First-principles data

Hf₃Fe₂Ni (space group P4/mmm), palladium substitutional on nickel, 1 in 4 by r²SCAN+rVV10 -> DOS within ~0.4 eV of EF 0.685 states/eV per atom
TaWSe4 (space group Pmma) by HISS -> DOS within ~0.4 eV of EF 0.305 states/eV per atom
IrAgCu₂Al₄ (space group P3m1) by r2SCAN meta-GGA -> DOS within ~0.4 eV of EF 0.225 states/eV per atom
La₂Te₅ (space group Cmcm), neutral lanthanum interstitial, 28-atom cell by optB88-vdW (remark: doubtful: the cell, or its vacuum, may be too small for this result) -> DOS within ~0.4 eV of EF 0.294 states/eV per atom
RhPdCuAl (space group F-43m), neutral rhodium vacancy defect, 32-atom cell by N12 -> DOS within ~0.4 eV of EF 0.298 states/eV per atom
NiTl₆ (space group P4/mmm) by vdW-DF3-opt2 -> DOS within ~0.4 eV of EF 0.537 states/eV per atom
Mg₃Ir₂CuIn₃ (space group P-62m) by GGA-PBEsol -> DOS within ~0.4 eV of EF 0.406 states/eV per atom
Ta₅VSn₂ (space group P-4m2), niobium substitutional on vanadium, 1 in 4 by r²SCAN+SOC -> DOS within ~0.4 eV of EF 0.990 states/eV per atom
LaCuPdSb₂ (space group Cmme), bismuth substitutional on antimony (4-fold site), 1 in 12 by r2SCAN meta-GGA -> DOS within ~0.4 eV of EF 0.387 states/eV per atom
Nb₂₃ReAl₈ (space group I-4m2) by r2SCAN meta-GGA -> DOS within ~0.4 eV of EF 1.120 states/eV per atom
PdSn5 (space group Fmmm), Ga substituting for Sn (site 1 of 3), 1 in 20 by HSE06 hybrid DFT -> DOS within ~0.4 eV of EF 0.381 states/eV per atom
HfNb₆AlC₄ (space group P-6m2), neutral hafnium on the niobium site (site 2 of 3), 48-atom cell by GGA-PBEsol -> DOS within ~0.4 eV of EF 0.462 states/eV per atom
BaAg3Te3 (space group R-3), Se substituting for Te, 1 in 12 by HSE06 hybrid DFT -> DOS within ~0.4 eV of EF 0.517 states/eV per atom
HgGeTe (space group P3m1) by rVV10 -> DOS within ~0.4 eV of EF 0.161 states/eV per atom, isotropic shear modulus μ (Hill approximation) 10.03 GPa, Hill-averaged Young's modulus 26.17 GPa, stiffness matrix element C11 45.93 GPa, stiffness matrix element C12 11.32 GPa, stiffness matrix element C13 17.87 GPa
TaNb₃Cr₄B₈ (space group Cm) by GGA-PBEsol -> DOS within ~0.4 eV of EF 0.536 states/eV per atom, ΔE_mix vs. Amm2 NbCrB₂ and Amm2 TaCrB₂ -0.419 meV/atom
Mg₉Si₅ (space group P6₃/m), iridium substitutional on silicon (site 1 of 3), 1 in 10 by HSEsol -> DOS within ~0.4 eV of EF 0.219 states/eV per atom